{"formula": "amorphous SiO2 with 4.1 OH per 100 Å² of surface", "case": "tetrakis(dimethylamido)titanium adsorbed, 1.45 nm² supercell, gas pressure 10 Pa", "xc": "transition-state theory on rev-vdW-DF2//r²SCAN+rVV10", "remark": "not checked against measurements; one patch of a glass that a learned potential made; the slab has a lower form", "lg θeq for molecular adsorption at 250 °C, with no reactions considered": -5.8}
{"formula": "clean copper (111) surface", "case": "tetraisopropoxohafnium adsorbed, 1.48 nm² supercell, gas pressure 10 Pa", "xc": "transition-state theory on r²SCAN+rVV10", "lg θeq for molecular adsorption at 250 °C, with no reactions considered": 0.0}
{"formula": "a-Si2N2O surface with 1.7 NH2 nm⁻², 3.4 OH nm⁻² and 3.4 NH nm⁻²", "case": "MoF6 adsorbed, 1.18 nm² supercell, gas pressure 10 Pa", "xc": "transition-state theory on r²SCAN+rVV10", "remark": "not checked against measurements; includes a surface proton's move; one patch of a glass that a learned potential made; the slab has a lower form", "lg θeq for molecular adsorption at 250 °C, with no reactions considered": -2.9}
{"formula": "clean ruthenium (0001) surface", "case": "methoxo(methyl)bis(methylcyclopentadienyl)hafnium adsorbed on a full inhibitor layer of butanethiol (bound by BuSH → C4H9S* + ½ H2; 5.7 per nm²), 1.57 nm² supercell, gas pressure 10 Pa", "xc": "transition-state theory on rev-vdW-DF2//r²SCAN+rVV10", "remark": "not checked against measurements; with estimated vibrations", "lg θeq for molecular adsorption at 250 °C, with no reactions considered": -10.6}
{"formula": "amorphous Ta2O5 with 4.7 OH per nm²", "case": "MoCl5 adsorbed on a full inhibitor layer of acetic acid (bound by AcOH + OH* → C2H3O2* + H2O; 3.9 per nm²), less one molecule per cell,, 1.27 nm² cell, gas at 10 Pa", "xc": "transition-state theory on rev-vdW-DF2//r²SCAN+rVV10", "remark": "not checked against measurements; one patch of a glass that a learned potential made; the slab has a lower form; with estimated vibrations", "lg θeq for molecular adsorption at 400 °C, with no reactions considered": -2.7}
{"formula": "amorphous HfO2 with 6.7 OH per 100 Å² of surface", "case": "H2O adsorbed on a full inhibitor layer of (diethylamino)trimethylsilane (bound by SiMe3(NEt2) + H* → SiC3H9* + C4H11N; 2.5 per nm²), 1.19 nm² supercell, gas pressure 10 Pa", "xc": "transition-state theory on r²SCAN+rVV10", "remark": "this method missed its lab check on layers' densities and losses; one patch of a glass that a learned potential made", "lg θeq for molecular adsorption at 250 °C, with no reactions considered": -4.4}
{"formula": "amorphous Al2O3 with 7.2 OH per 100 Å² of surface", "case": "WF6 adsorbed on a full inhibitor layer of bis(dimethylamino)dimethylsilane (bound by SiMe2(NMe2)2 + H* → SiC4H12N* + C2H7N; 1.8 per nm²), less one molecule per cell,, 1.11 nm² supercell, gas pressure 10 Pa", "xc": "transition-state theory on rev-vdW-DF2//r²SCAN+rVV10", "remark": "not checked against measurements; one patch of a glass that a learned potential made; the slab has a lower form; with estimated vibrations", "lg θeq for molecular adsorption at 400 °C, with no reactions considered": -8.3}
{"formula": "hydroxylated monoclinic ZrO2(-111), with 4.5 bridging OH per nm²", "case": "dicarbonyl(cyclopentadienyl)(ethyl)ruthenium adsorbed, 1.33 nm² cell, gas at 10 Pa", "xc": "transition-state theory on rev-vdW-DF2//r²SCAN+rVV10", "remark": "not checked against measurements", "lg θeq for molecular adsorption at 250 °C, with no reactions considered": -8.8}
{"formula": "clean platinum (111) surface", "case": "bis(dimethylamino)dimethylsilane adsorbed, 1.07 nm² supercell, gas pressure 10 Pa", "xc": "transition-state theory on optB88-vdW//r²SCAN+rVV10", "remark": "not checked against measurements; its electronic state is in doubt", "lg θeq for molecular adsorption at 250 °C, with no reactions considered": -1.3}
{"formula": "a-Si3N4 slab terminated by NH2 (4.3 nm⁻²) and NH (4.3 nm⁻²)", "case": "HfCl4 adsorbed on a full inhibitor layer of HCOOH (bound by HCOOH + NH2* → CHO2* + NH3; 4.3 per nm²), 1.16 nm² supercell, gas pressure 10 Pa", "xc": "transition-state theory on r²SCAN+rVV10", "remark": "not checked against measurements; one patch of a glass that a learned potential made; the slab has a lower form; with estimated vibrations", "lg θeq for molecular adsorption at 250 °C, with no reactions considered": 0.0}
{"formula": "native oxide of molybdenum, modeled as amorphous MoO3 with 4.1 OH per nm²", "case": "butanal adsorbed, 1.46 nm² supercell, gas pressure 10 Pa", "xc": "transition-state theory on optB88-vdW//r²SCAN+rVV10", "remark": "not checked against measurements; one patch of a glass that a learned potential made", "lg θeq for molecular adsorption at 250 °C, with no reactions considered": -3.2}
{"formula": "H/O/TiN(111) with a full O layer on the next-layer N sites and an H:O ratio of 1:3, H sitting on O", "case": "MoO2Br2 adsorbed, 0.93 nm² supercell, gas pressure 10 Pa", "xc": "transition-state theory on rev-vdW-DF2//r²SCAN+rVV10", "remark": "not checked against measurements; crowded by its periodic images; the adsorbed molecule is an ion", "lg θeq for molecular adsorption at 250 °C, with no reactions considered": -4.0}
{"formula": "AlN(0001), with NH2 on three in four of the top Al atoms and NH3 on the rest, carrying the product of Mo(CO)6 → Mo(CO)5* + CO", "case": "H2 adsorbed, 1.00 nm² cell, gas at 10 Pa", "xc": "transition-state theory on HSE06-D3(BJ)//r²SCAN+rVV10", "remark": "not checked against measurements; the polar slab has an unscreened field", "lg θeq for molecular adsorption at 250 °C, with no reactions considered": -6.7}
{"formula": "bare C54-TiSi2(001)", "case": "HfCl4 adsorbed on a full inhibitor layer of butylphosphonic acid (bound by BuPO3H2 → PC4H10O3* + H*; 3.8 per nm²), 1.57 nm² cell, gas at 10 Pa", "xc": "transition-state theory on rev-vdW-DF2//r²SCAN+rVV10", "remark": "not checked against measurements; the slab has a lower form; with estimated vibrations", "lg θeq for molecular adsorption at 250 °C, with no reactions considered": -4.2}
{"formula": "clean tungsten (110) surface", "case": "Mo(C6H6)2 adsorbed on a full inhibitor layer of acetylacetone (enol) (bound by Hacac → C5H7O2* + ½ H2; 2.7 per nm²), 1.48 nm² supercell, gas pressure 10 Pa", "xc": "transition-state theory on rev-vdW-DF2//r²SCAN+rVV10", "remark": "not checked against measurements; a structure isn't fully relaxed; with estimated vibrations", "lg θeq for molecular adsorption at 250 °C, with no reactions considered": -8.0}
{"formula": "clean molybdenum (110) surface", "case": "MoCl5 adsorbed on a full inhibitor layer of HCOOH (bound by HCOOH → CHO2* + ½ H2; 7.2 per nm²), less one molecule per cell,, 1.54 nm² supercell, gas pressure 10 Pa", "xc": "transition-state theory on optB88-vdW//r²SCAN+rVV10", "remark": "not checked against measurements; with estimated vibrations", "lg θeq for molecular adsorption at 400 °C, with no reactions considered": 0.0}
{"formula": "clean cobalt (0001) surface", "case": "WCl5 adsorbed, 0.84 nm² supercell, gas pressure 10 Pa", "xc": "transition-state theory on r²SCAN+rVV10", "remark": "its electronic state is in doubt", "lg θeq for molecular adsorption at 250 °C, with no reactions considered": 0.0}
{"formula": "amorphous TiO2 with 4.1 OH per nm², carrying the product of O-H* + MoOF4 → O-MoOF3* + HF", "case": "H2 adsorbed, 1.46 nm² supercell, gas pressure 10 Pa", "xc": "transition-state theory on rev-vdW-DF2//r²SCAN+rVV10", "remark": "not checked against measurements; one patch of a glass that a learned potential made; the reference surface relaxed to a lower form", "lg θeq for molecular adsorption at 250 °C, with no reactions considered": -8.6}
{"formula": "W native oxide, modeled as a-WO3 with 4.1 OH/nm²", "case": "bis(ethylcyclopentadienyl)ruthenium adsorbed on a full inhibitor layer of (dimethylamino)trimethylsilane (bound by SiMe3(NMe2) + H* → SiC3H9* + C2H7N; 2.7 per nm²), less one molecule per cell,, 1.46 nm² supercell, gas pressure 10 Pa", "xc": "transition-state theory on HSE06-D3(BJ)//r²SCAN+rVV10", "remark": "not checked against measurements; one patch of a glass that a learned potential made; with estimated vibrations", "lg θeq for molecular adsorption at 250 °C, with no reactions considered": -5.4}
{"formula": "amorphous InGaZnO4 with 6.9 OH per nm²", "case": "Mo(CO)6 adsorbed, 1.16 nm² cell, gas at 10 Pa", "xc": "transition-state theory on r²SCAN+rVV10", "remark": "not checked against measurements; one patch of a glass that a learned potential made; the slab has a lower form", "lg θeq for molecular adsorption at 250 °C, with no reactions considered": -6.7}
{"formula": "Cu2O(100) with 5.6 bridging OH/nm² (model of native copper oxide)", "case": "bis(cyclopentadienyl)dihydridomolybdenum adsorbed, 1.43 nm² supercell, gas pressure 10 Pa", "xc": "transition-state theory on optB88-vdW//r²SCAN+rVV10", "remark": "not checked against measurements", "lg θeq for molecular adsorption at 250 °C, with no reactions considered": -3.8}